We ran DFT (PBEsol) on Zn₄SSe₂Te in Pmm2, No. 25 (at 4 GPa) (remark: doubtful) and found that its polarization-averaged long-wavelength refractive index is 2.751.